DFT-PBE predicts that Ta2TiN3 (P-6m2, hexagonal) (external pressure of 4 GPa) (remark: doubtful: the average over energy may be far from the value at the Fermi level itself, and can even change the other way) has a near-Fermi-level density of states (DOS, window half-width ≈ 0.2 eV) of 0.412 states/eV per atom.